Calculated properties

r²SCAN predicts that ZrMo2O8 (space group C2/c) has an electron mass 14° off the c-axis of 1.2 m0, an electron effective mass m* along a direction tilted 14° from the reciprocal axis a* of 2.7 m0 and a m_e*[010] of 2.9 m0.

r²SCAN+rVV10 predicts that C8H12FeKN8 (space group C2/c) has a m_e*[010] of 19 m0.

r²SCAN predicts that Cu2FeGeS4 (space group I-42m) has an ab-plane effective electron mass of 5.0 m0 and an electron effective mass along c of 2.5 m0.

r²SCAN gives K2BaNpO5 (space group No. 71) an a-axis electron effective mass of 1.9 m0 and a m_e*[010] of 4.4 m0.

r²SCAN+rVV10 predicts that Ga2GeTe (space group No. 122) has an ab-plane effective electron mass of 0.055 m0 and an electron effective mass along c of 0.063 m0.

r²SCAN+U predicts that 6H-cesium nickel trifluoride (space group No. 194) has an ab-plane effective electron mass of 4.5 m0 and an electron effective mass along c of 21 m0.

r²SCAN predicts that Sc2(SeO3)(SeO4)(TeO3) (space group P21/c) has an electron effective mass m_e* at 5° to [101] of 3.7 m0, a m_e*[010] of 4.3 m0 and an electron effective mass at 24° from the a axis of 15 m0.

r²SCAN+rVV10 predicts that C12H12O7 (space group No. 2) has an electron effective mass m* along a direction tilted 5° from the reciprocal axis a* of 3.4 m0 and an effective electron mass along a direction 2° from [010] of 9.2 m0.